Simulation summary

tetragonal Ta₂W₂Nb [I4mm] was studied in MACE-MPA-0 (machine-learned potential), where its elastic stiffness coefficient c44 equals 52.94 GPa, its ν (Hill average) equals 0.366, its aggregate compressional wave velocity V_P equals 4.766 km s⁻¹, its polycrystalline shear wave velocity equals 2.191 km s⁻¹ and its Debye characteristic temperature from elastic data equals 284.1 K.
hexagonal SrAgSi [P6₃/mmc] was studied in PET-MAD-S 1.6 (machine-learned potential), where its elastic stiffness coefficient c44 equals 33.26 GPa, its ν (Hill average) equals 0.279, its aggregate compressional wave velocity V_P equals 4.358 km s⁻¹, its polycrystalline shear wave velocity equals 2.413 km s⁻¹ and its Debye characteristic temperature from elastic data equals 273.3 K.
La4Ga2N [I4/mmm] was studied in PET-MAD-S 1.6 (machine-learned potential), where its elastic stiffness coefficient c44 equals 19.58 GPa, its ν (Hill average) equals 0.297, its aggregate compressional wave velocity V_P equals 3.815 km s⁻¹, its polycrystalline shear wave velocity equals 2.049 km s⁻¹ and its Debye characteristic temperature from elastic data equals 224.8 K.
Within HSE06, cubic NbWMo₂ [F4̄3m] is found to have an elastic stiffness coefficient c44 of 93.55 GPa, a ν (Hill average) of 0.310, an aggregate compressional wave velocity V_P of 5.940 km s⁻¹, a polycrystalline shear wave velocity of 3.115 km s⁻¹ and a Debye characteristic temperature from elastic data of 411.6 K.
Within GGA-PBEsol, rhombohedral In₇P₃AsSb₃ [R3m] is found to have an elastic stiffness coefficient c44 of 21.36 GPa, a ν (Hill average) of 0.303, a H_V (empirical estimate) of 3.575 GPa, an aggregate compressional wave velocity V_P of 3.950 km s⁻¹, a polycrystalline shear wave velocity of 2.102 km s⁻¹ and a Debye characteristic temperature from elastic data of 226.1 K.
tetragonal Cu₂NiGeS₄ [I4̄] was studied in PET-OMat-S (machine-learned potential), where its elastic stiffness coefficient c44 equals 35.30 GPa, its ν (Hill average) equals 0.348, its aggregate compressional wave velocity V_P equals 4.984 km s⁻¹, its polycrystalline shear wave velocity equals 2.407 km s⁻¹ and its Debye characteristic temperature from elastic data equals 307.0 K.
hexagonal Zr₃Ag₂AuAl₃ [P6̄2m] was studied in PET-MAD-S 1.6 (machine-learned potential), where its elastic stiffness coefficient c44 equals 75.20 GPa, its ν (Hill average) equals 0.332, its aggregate compressional wave velocity V_P equals 4.703 km s⁻¹, its polycrystalline shear wave velocity equals 2.358 km s⁻¹ and its Debye characteristic temperature from elastic data equals 297.4 K.
rhombohedral TiTaAuC [R3m] was studied in PET-MAD-S 1.6 (machine-learned potential), where its elastic stiffness coefficient c44 equals 54.56 GPa, its ν (Hill average) equals 0.324, its aggregate compressional wave velocity V_P equals 4.483 km s⁻¹, its polycrystalline shear wave velocity equals 2.286 km s⁻¹ and its Debye characteristic temperature from elastic data equals 314.4 K.